| crystal | space group | functional | bulk modulus [GPa] |
|---|---|---|---|
| La2CuNiRu2Ge4 | No. 21 | PBEsol | 119 |
| HgInTeI | P3m1 | r2SCAN+D3(BJ) | 19 |
| CsNaPbF6 (cesium sodium lead fluoride) | No. 149 | PBEsol | 19 |
| scandium(III) telluride (Sc2Te3) | No. 148 | PBEsol | 38 |
| YRu2Zn2C (yttrium ruthenium zinc carbide) | No. 123 | PBEsol | 176 |
| Fe-Pd-Ag compound Fe2Pd6Ag | No. 12 | PET-OMat-S (machine-learned potential) | 141 |
| LaPdSi | P213 | PBEsol | 99 |
| AuSnBi2 | Pmmn | PBEsol | 58 |